Simulation summary

AlIn2NiO6 (No. 146) by GGA-PBEsol → enthalpy of formation -1.7 eV per atom
BeCdSe3Zn (No. 44), [010] axis strained uniaxially by -2.4% by DD-r2SCANH → calculated electronic band gap 2.6 eV
Mn5Te4 (No. 87) by MACE-MPA-0 (machine-learned potential) → elastic stiffness coefficient c44 30.35 GPa, Hill-averaged Poisson ratio 0.209
Au2GaSn2 (No. 36) by HSEsol → average volume per atom 23 Å3/atom
R-Nb2O5 (C2/m), +1% biaxial strain in the (010) plane by HSE → maximum first-shell bond length around oxygen 2.211 Å, lattice strain perpendicular to the (010) planes -0.661 %
MgO16P4Sn2Zn (No. 12) by mBJ → calculated direct band gap 4.968 eV
Al2Ba3In4 (No. 12), at 1.5 GPa by r²SCAN → unit-cell edge length a 12.19 Å, b 4.976 Å, unit-cell edge length c 9.599 Å, ρ_calc 5.469 g/cc, avg. NN distance rNN 3.033 Å, shortest Al nearest-neighbour distance 2.772 Å
Ba2CuLiP2 (No. 187) by N12 → calculated direct band gap 0.638 eV
Ba4O3 (No. 166), at 2 GPa by MACE-MPA-0 (machine-learned potential) → average volume per atom 26 Å3/atom
ordered ZnGa0.5Al0.5 (No. 51) by MACE-MPA-0 (machine-learned potential) → lowest optical phonon frequency at Γ (imaginary shown as negative) 47.63 1/cm
CdHg2Te5Zn2 (No. 160) by SevenNet-l3i5 (machine-learned potential) → Hill shear modulus 14.16 GPa, Young's modulus (Voigt–Reuss–Hill average) 37.60 GPa, elastic stiffness coefficient c11 58.86 GPa, elastic stiffness coefficient c12 26.50 GPa, elastic stiffness coefficient c13 22.60 GPa, elastic stiffness coefficient c33 67.14 GPa
Fe5S6 (No. 163) by GGA-PBEsol → average volume per atom 13 Å3/atom
Cs2NaCoC6N6 (Fm-3m) by WC (remark: doubtful) → electron effective mass 6.34 m_e
BaBi4O12Sr (No. 12) by DSH → calculated direct band gap 3.821 eV
Cu7W6 (No. 166), +3% strain along [1-100], no Poisson relaxation by r²SCAN → near-Fermi-level density of states (DOS, window half-width ≈ 0.4 eV) 0.653 states/eV per atom, total energy per atom referenced to zero strain 11.95 meV atom⁻¹, σ (uniaxial, tension positive) 9.735 GPa
HfMn2Ga5 (I4/mmm), spins ferromagnetic by r²SCAN → net magnetization 0.8 μB per atom
Ga7InSe5Te3 (No. 156) by HSE06+D3 → average volume per atom 28 Å3/atom
ordered Mo0.25W0.75Co2 (No. 115) by HSE12 → net magnetization 1.5 μB per atom
AgMnTe2 (R3m) by GGA-PBEsol (remark: not the ground state) → near-Fermi-level density of states (DOS, window half-width ≈ 0.2 eV) 0.518 states/eV per atom, mean Fermi velocity ⟨vF⟩ 3.923 10⁵ m/s, largest on-site spin moment 3.713 μ_B, orbital moment of the most magnetic element 0.060 μ_B
Sn3CdS4 (Pm-3m) by PET-OMat-S (machine-learned potential) → enthalpy of formation -0.4 eV per atom
Co2Ag3Al2 (C2/m) by r²SCAN → calculated electronic band gap 0.0 eV
AlB2-type molybdenum diboride by GGA-PBEsol → Debye characteristic temperature from elastic data 772.3 K; vs measured: MoB2 (phase not stated): Debye temperature 534 K (calorimetric, low temperature, acoustic modes only convention, low-temperature heat capacity)
ordered Sr0.5Ca0.5N2 (No. 5), at 2 GPa by r²SCAN → average volume per atom 14 Å3/atom
Ge7PbSeTe7 (No. 8), -4.5% strain along [100], no Poisson relaxation by SevenNet-0 (machine-learned potential) → total energy per atom referenced to zero strain 5.392 meV atom⁻¹, σ (uniaxial, tension positive) -1.461 GPa